According to LDA, Cr₂MoFe (Fm3̄m) (fixed V₂MoFe cell) (remark: doubtful) has an avg. Fermi velocity vF of 1.796 10⁵ m/s.

At the r2SCAN level, ordered YIn₀.₅Al₀.₅ (Amm2) (fixed Y₂InSn cell) (remark: doubtful) shows an avg. Fermi velocity vF of 2.905 10⁵ m/s.

According to HSEsol, CuPtAl₂ (Cmmm) (remark: doubtful) has an avg. Fermi velocity vF of 12.54 10⁵ m/s.

According to r2SCAN, InSnSb (P3m1) (on the lattice of AuSnSb) (remark: doubtful) has an avg. Fermi velocity vF of 9.870 10⁵ m/s.

According to HSE06, TaMoCo2 (Pmmm) (remark: doubtful) has an avg. Fermi velocity vF of 4.654 10⁵ m/s.

At the optB88-vdW level, Rh (P6₃/mmc) (-2% equibiaxial strain in (0001)) (remark: doubtful) shows an avg. Fermi velocity vF of 4.489 10⁵ m/s.

According to WC, AgAuIn₂ (P4/mmm) (P = 10 GPa) (remark: doubtful) has an avg. Fermi velocity vF of 10.42 10⁵ m/s.

At the PBEsol level, BaAgC₂ (P4/mmm) (remark: doubtful) shows an avg. Fermi velocity vF of 2.373 10⁵ m/s.

According to vdW-DF3-opt1, SrPdCd (P6̄m2) (remark: doubtful) has an avg. Fermi velocity vF of 6.320 10⁵ m/s.

According to LDA, MoGeO2 (R-3m) (-2% uniaxial strain along [11-20]) has an avg. Fermi velocity vF of 6.155 10⁵ m/s.

According to r2SCAN, beta-ZrSi (Cmcm) (remark: doubtful) has an avg. Fermi velocity vF of 4.995 10⁵ m/s.

At the LDA level, Sr2NiCu (R3m) (on the lattice of Sr2AuCu) (remark: doubtful) shows an avg. Fermi velocity vF of 3.685 10⁵ m/s.

At the r2SCAN+D3(BJ)-ATM level, ZnAl (R3̄m) (remark: doubtful) shows an avg. Fermi velocity vF of 11.92 10⁵ m/s.

According to PBEsol, Ir₂CdAl (P4/mmm) (fixed Ir₂ZnAl cell) (remark: doubtful) has an avg. Fermi velocity vF of 7.912 10⁵ m/s.

According to PBEsol, Zr₃Cu (P4/mmm) (remark: doubtful) has an avg. Fermi velocity vF of 2.640 10⁵ m/s.

According to LDA, TiGe (P4/mmm) (remark: doubtful) has an avg. Fermi velocity vF of 4.018 10⁵ m/s.

According to PBEsol, TaHfMoRh (P4mm) (on the lattice of TaNbMoRh) (remark: doubtful) has an avg. Fermi velocity vF of 3.199 10⁵ m/s.

According to r2SCAN, Ag₂ZnSn (Cmmm) (remark: doubtful) has an avg. Fermi velocity vF of 10.20 10⁵ m/s.

According to AM05, VAgAl₂ (P4/mmm) (remark: doubtful) has an avg. Fermi velocity vF of 3.776 10⁵ m/s.

According to LDA, Mo₂AlNi (Cmmm) has an avg. Fermi velocity vF of 3.254 10⁵ m/s and a maximum site-projected spin moment of 0.000 μB.

At the HSE06 level, ZrAuLi (I4mm) (on the lattice of ZrAuCu) shows an avg. Fermi velocity vF of 2.344 10⁵ m/s.

At the r2SCAN-L level, CaGe (Cmcm) (+3% equibiaxial strain in (001)) (remark: doubtful) shows an avg. Fermi velocity vF of 3.771 10⁵ m/s.

According to HSE06, La₂PdCu (Fm3̄m) (remark: doubtful) has an avg. Fermi velocity vF of 4.888 10⁵ m/s.

At the HSE06 level, InSn₃ (I4/mmm) shows an avg. Fermi velocity vF of 13.36 10⁵ m/s.